DFT results

r²SCAN+rVV10//rev-vdW-DF2 gives the reaction CH3CH(CH3)OH* → CH3CH(CH3)O* + H* on Mo(110) precovered with 2.7 CH2CHCH2 per nm² (1.12 nm² cell) (remark: the same calculation in rev-vdW-DF2 missed its lab check on clean surfaces' barriers; the barrier may be too high, as the path starts above the reactants' lowest state; any barrier to entering the layer is left out) a transition-state energy referenced to the vapour-phase reactant of -0.30 eV.
rev-vdW-DF2 gives the reaction Al(CH3)3* → Al(CH3)2* + CH3* on Ru(10-15) precovered with 2.4 Me-amd per nm² (1.69 nm² cell, Me-amd: N,N'-dimethylacetamidinate) (remark: this method missed its lab check on clean surfaces' barriers; the barrier may be far too high, as the path may not begin at the reactant's lowest pose; any barrier to entering the layer is left out) a transition-state energy referenced to the vapour-phase reactant of -1.52 eV.